Calculations on BaAg2GaS4 (I222) with r2SCAN yield a 4d orbital population per Ag atom (occupied states) of 9.7, a normalized first moment of the occupied Ag 4d projected density of states about E$_F$ of -3.75 eV, a 5p orbital population per Ba atom (occupied states) of 6.0, a normalized first moment of the occupied Ba 5p projected density of states about E$_F$ of -12.10 eV, a 4s orbital population per Ga atom (occupied states) of 1.0 and a normalized first moment of the occupied Ga 4s projected density of states about E$_F$ of -7.95 eV. With r2SCAN, we obtain for GdFe2Ge2 (I4/mmm) an average interband ε₂ between 800 and 2500 nm of 25. Calculations on CrAu3 (Pmmn) with r2SCAN yield a ρλ product along the least favorable axis of 26.1 ×10⁻¹⁶ Ω m². Calculations on BaVO$_2$(PO$_4$) (P2$_1$/c) with r2SCAN yield an electric field gradient V$_{zz}$ at Ba of -7.91 ×10²¹ V/m², a barium electric field gradient (EFG) asymmetry parameter of 0.84, an unsigned quadrupole coupling constant (QCC) of Ba of 45.2 MHz, a highest zero-field quadrupole resonance frequency of the Ba nuclei of 25.1 MHz, an electric field gradient V$_{zz}$ at V of -7.19 ×10²¹ V/m² and a vanadium electric field gradient (EFG) asymmetry parameter of 0.47. Calculations on RhIrPt$_{14}$ (Amm2) with r2SCAN yield a saturation magnetisation μ_0M_s of 0.25 T and a spin polarisation at the Fermi level of 2 %. With r2SCAN, we obtain for La$_3$CoIn (Pm$\bar{3}$m) a bare plasma frequency ω$_{pl}$ of 4.19 eV, a root-mean-square Fermi velocity of 4.82 ×10⁵ m/s and an interconnect figure of merit ρλ of 14.7 ×10⁻¹⁶ Ω m². With r2SCAN, we obtain for Ti$_5$Zn$_2$In (I4/mmm) a volume per atom of 17 A^3/atom. With r2SCAN+rVV10, we obtain for La3Se5 (P63/mcm) an average volume of lanthanum atoms by Bader partitioning of 21.0 Å^3 and an average volume of selenium atoms by Bader partitioning of 30.1 Å^3. Calculations on Y$_2$Nb$_4$Al$_3$C$_3$ (C2/c) with r2SCAN yield a ρλ product along the least favorable axis of 36.8 ×10⁻¹⁶ Ω m² and a spin polarisation of the current of 2 %. With r2SCAN, we obtain for Ca3Pd2Zn9 (Immm) a ΔH$_f$ of -0.4 eV/atom. Calculations on Yb$_4$Rh$_7$Ge$_6$ (Im$\bar{3}$m) with r2SCAN yield a saturation magnetisation μ_0M_s of 0.039 T and a spin polarisation at the Fermi level of -36 %. Calculations on Mg$_4$SnBi (C2/m) with r2SCAN yield a 5s orbital population per Sn atom (occupied states) of 1.7, a normalized first moment of the occupied Sn 5s projected density of states about E$_F$ of -8.60 eV, a 5p orbital population per Sn atom (occupied states) of 4.5, a normalized first moment of the occupied Sn 5p projected density of states about E$_F$ of -3.21 eV, a 6s orbital population per Bi atom (occupied states) of 1.9 and a normalized first moment of the occupied Bi 6s projected density of states about E$_F$ of -12.09 eV. Calculations on the 121Sb nuclear gamma resonance (NGR) spectrum of Hf$_5$CrSb$_2$ (I4/mcm) with r2SCAN yield an antimony isomer shift referenced to InSb of 2.21 mm/s, a Sb quadrupole coupling constant of -6.27 mm/s, an electric field gradient V$_{zz}$ at Sb of 14.3 ×10²¹ V/m² and an antimony electric field gradient (EFG) asymmetry parameter of 0.79. Calculations on half-Heusler VRuSb with r2SCAN shifted to the HSE06 gap yield an optical absorption coefficient for vertical transitions at a wavelength of 589 nm of 79 per μm and a η$_{max}$ of an ideal 0.5 μm thick solar cell (direct transitions only) of 16.6 %. Calculations on Ca$_2$CdAsP (Cmc2$_1$) with r2SCAN+rVV10 yield an electric field gradient V$_{zz}$ at P of -4.68 ×10²¹ V/m² and a phosphorus electric field gradient (EFG) asymmetry parameter of 0.36. With r2SCAN, we obtain for Sr$_4$AlIrO$_8$ (P2$_1$/c) a net magnetization of 0.1 Bohr magnetons per atom. Calculations on CeGa (Cmcm) with r2SCAN yield a Ce atomic magnetic moment μ(Ce) of 1.01 μ_B. With r2SCAN, we obtain for Sr5Ti2N6 (C2/c) a calculated direct-gap volume deformation potential a$_V$ of -5.47 eV and a K of 69.5 GPa. Calculations on RhIrZnGe (F$\bar{4}$3m) with r2SCAN yield a minimum Ir–Zn interatomic distance of 2.61 angstrom, a minimum Rh–Ge interatomic distance of 2.61 angstrom and a minimum Rh–Zn interatomic distance of 2.61 angstrom. Calculations on NiPt$_2$ (I4/mmm) with r2SCAN yield a 400–700 nm absorption cross section per volume of a sphere in water in the small-particle limit of 13 μm²/μm³ and a 700–1350 nm absorption cross section per volume of a sphere in water in the small-particle limit of 2.9 μm²/μm³. Calculations on W$_3$MnIr$_4$ (I4/mmm) with r2SCAN yield a 5d orbital population per W atom (occupied states) of 4.9, a normalized first moment of the occupied W 5d projected density of states about E$_F$ of -3.38 eV, a 3d orbital population per Mn atom (occupied states) of 5.6, a normalized first moment of the occupied Mn 3d projected density of states about E$_F$ of -2.65 eV, a 5d orbital population per Ir atom (occupied states) of 7.9 and a normalized first moment of the occupied Ir 5d projected density of states about E$_F$ of -3.73 eV. Calculations on Ca4SiBr4 (C2/m) with r2SCAN+rVV10 yield an effective mass of electrons along the crystallographic b axis of 0.35 mₑ, an effective mass of electrons at an angle of 14° to the crystallographic a axis of 0.56 mₑ and an electron effective mass at 14° from the normal to the ab plane of 0.83 mₑ. Calculations on C$_{24}$H$_{27}$NO$_6$ (P1) with r2SCAN+rVV10 yield an electric field gradient V$_{zz}$ at N of -7.15 ×10²¹ V/m², a nitrogen electric field gradient (EFG) asymmetry parameter of 0.34, an unsigned quadrupole coupling constant (QCC) of N of 3.53 MHz and a highest zero-field quadrupole resonance frequency of the N nuclei of 2.95 MHz. With r2SCAN, we obtain for AgCuF$_6$ (R$\bar{3}$) an electric field gradient V$_{zz}$ at Ag of -0.74 ×10²¹ V/m², a silver electric field gradient (EFG) asymmetry parameter of 0.00, an electric field gradient V$_{zz}$ at Cu of -0.45 ×10²¹ V/m², a copper electric field gradient (EFG) asymmetry parameter of 0.00, an unsigned quadrupole coupling constant (QCC) of Cu of 2.40 MHz and a highest zero-field quadrupole resonance frequency of the Cu nuclei of 1.20 MHz. With r2SCAN+U+rVV10 shifted to the HSE06 gap, we obtain for CsW3Br3Cl4 (P-31c) a direct optical absorption onset E$_{onset}$ at 1 μm⁻¹ of 4.23 eV, a calculated E$_{onset}$ − E$_g$ of 0.04 eV, a direct optical absorption onset E$_{onset}$ at 10 μm⁻¹ of 4.28 eV, an optical absorption coefficient for vertical transitions at a wavelength of 589 nm of 0.00 per μm and a η$_{max}$ of an ideal 0.5 μm thick solar cell (direct transitions only) of 0.0 %. Calculations on ScCuIn$_2$ (I4/mmm) with r2SCAN yield a ρλ product along the least favorable axis of 32.3 ×10⁻¹⁶ Ω m². With HSE06, we obtain for Cs$_2$NaInP$_2$ (Ibam) a calculated direct gap E$_g$^dir of 2.11 eV and a calculated E$_g$^SOC of 1.99 eV. With r2SCAN+rVV10, we obtain for Rb$_2$VS$_3$ (C2/m) a ΔE(VB1–VB2) of 1.27 eV. With r2SCAN with spin–orbit coupling, we obtain for CsK$_2$ZnH$_5$ (I4/mcm) a SOC-corrected r2SCAN band gap of 3.35 eV. With r2SCAN+rVV10, we obtain for Rb$_3$BiU$_3$Se$_8$ (R$\bar{3}$m) an average QTAIM charge of Rb of 0.80 e, an average QTAIM charge of Bi of 1.15 e, an average QTAIM charge of U of 1.89 e and an average QTAIM charge of Se of -1.15 e. With r2SCAN+rVV10, we obtain for Cs$_2$NaLuI$_6$ (Fm$\bar{3}$m) an electron effective mass m* of 1.20 mₑ. With r2SCAN, we obtain for Sr$_3$Ca$_2$Al$_5$Sn (P$\bar{6}$m2) an average QTAIM charge of Sr of 1.22 e, an average QTAIM charge of Ca of 1.30 e, an average QTAIM charge of Al of -0.78 e and an average QTAIM charge of Sn of -2.35 e.